First-principles data

According to PET-OMAD-S+D3(BJ) (machine-learned potential), the (010) surface of HfSiO4 [Cmmm] (6.5 Å film) has a γ_surf of 1.45 J/m^2.
At the PBE+D3(BJ) level, the (110) face of InN [F-43m] (10.7 Å thin film) (remark: doubtful: it includes the strain energy of another functional's geometry) shows a γ_surf of 1.62 J/m^2.
According to GGA-PBEsol, the (001) surface of MnAl12 [Im-3] (7.4 Å film) has a γ_surf of 1.29 J/m^2.
At the r²SCAN level, the (11-20) surface of LiCrSSe [R3m] (3.6 Å film) (remark: doubtful: it includes the strain energy of another functional's geometry) shows a γ_surf of 0.68 J/m^2.
According to revTPSS, the (001) surface of SrSi2 [P4332] (4.9 Å film) (remark: doubtful: it includes the strain energy of another functional's geometry) has a γ_surf of 0.86 J/m^2.
According to GGA-PBEsol, the (001) face of Al6Ni5Pd [C2/m] (12.3 Å thin film) has a γ_surf of 1.80 J/m^2.
According to r²SCAN, the (100) face of IrO4Rh [Cmmm] (9.6 Å thin film) (remark: doubtful: it includes the strain energy of another functional's geometry) has a γ_surf of 1.87 J/m^2.
At the PET-MAD-S 1.6 (machine-learned potential) level, the (010) surface of orthorhombic BaF2 [Pnma] (6.2 Å film) shows a γ_surf of 0.63 J/m^2. Experimentally, BaF2 (Fm-3m) has a surface energy of 0.28 J/m² (experimental).
According to r²SCAN, the (11-20) face of ordered In0.5Al0.5P0.5As0.5 [R3m] (6.1 Å thin film) (remark: doubtful: it includes the strain energy of another functional's geometry) has a γ_surf of 0.79 J/m^2.
According to GGA-PBEsol, the (11-20) face of Al2InN2P [P3m1] (3.5 Å thin film) has a γ_surf of 0.76 J/m^2.
At the MEAM (force field) level, the (001) face of CoCu2 [I4/mmm] (22.5 Å thin film) shows a γ_surf of 1.39 J/m^2.
According to GGA-PBEsol, the (11-20) face of ordered In0.4Ga0.2Al0.4As [R3m] (4.1 Å thin film) has a γ_surf of 0.53 J/m^2.
According to GGA-PBEsol, the (11-20) face of ordered Ga0.5Al0.5As [R3m] (4.0 Å thin film) has a γ_surf of 0.61 J/m^2.
According to r²SCAN, the (010) surface of InGaAlP3 [Imm2] (5.9 Å film) has a γ_surf of 0.93 J/m^2.
According to GGA-PBE, the (110) face of zincblende CdSe (10.7 Å thin film) (remark: doubtful: it includes the strain energy of another functional's geometry) has a γ_surf of 0.27 J/m^2.
According to GGA-PBE, the (110) surface of Li [Im-3m] (9.7 Å film) has a γ_surf of 0.49 J/m^2.
According to MS2, the (10-10) face of wurtzite MgO [P63mc] (8.6 Å thin film) (remark: doubtful: it includes the strain energy of another functional's geometry) has a γ_surf of 1.46 J/m^2. Experimentally, MgO (phase not stated) has a surface energy of 1.2 J/m² (single crystal, effective cleavage initiation energy, approximate mean, precracked and tested at 77 K, double-cantilever beam cleavage).
According to GGA-PBE, the (010) face of ordered W0.5Mo0.5GeSi [Cm] (4.9 Å thin film) has a γ_surf of 2.10 J/m^2.
At the DFT-LDA level, the (101) face of theta-Al2Cu [I4/mcm] (11.3 Å thin film) (remark: doubtful: it includes the strain energy of another functional's geometry) shows a γ_surf of 1.39 J/m^2.
According to PET-MAD-S 1.6 (machine-learned potential), the (10-10) face of wurtzite TeZn (7.5 Å thin film) has a γ_surf of 0.31 J/m^2. Experimentally, TeZn (F-43m) has a surface energy of 0.56 J/m² ((110) face, fracture energy, fracture experiments).
At the GGA-PBE level, the (11-20) face of STi [P-6m2] (8.0 Å thin film) (remark: doubtful: it includes the strain energy of another functional's geometry) shows a γ_surf of 1.72 J/m^2.
At the DFT-LDA level, the (110) face of LiN3Si2 [Cmc21] (13.7 Å thin film) shows a γ_surf of 1.99 J/m^2.
At the MACE-MPA-0 (machine-learned potential) level, the (10-10) surface of TiSiC2 [P63mc] (11.2 Å film) shows a γ_surf of 1.91 J/m^2.
At the DFT-LDA level, the (0001) face of AlSc3 [P63/mmc] (5.0 Å thin film) (remark: doubtful: it includes the strain energy of another functional's geometry) shows a γ_surf of 1.45 J/m^2.